Simulation summary

thermal ALD of Mo on Mo(110) from MoO2(acac)2, then CO (doses: 10 Pa for 2 s then 100 Pa for 10 s, with 5 s purges, acac: acetylacetonate) was studied in a mean-field microkinetic model on r²SCAN+rVV10//rev-vdW-DF2 (worse than guessing on published processes) (remark: this model missed its lab check; the model has no sink for the precursor's carbon, so any that stays limits growth; no growth of Mo, with solid C favoured; that may be false, as this functional puts deposition too far uphill), where its net Mo growth per cycle (100 °C) equals 0.00 atoms/nm², its net Mo growth per cycle (200 °C) equals 0.00 atoms/nm², its net Mo growth per cycle (300 °C) equals 0.00 atoms/nm² and its net Mo growth per cycle (400 °C) equals 0.00 atoms/nm².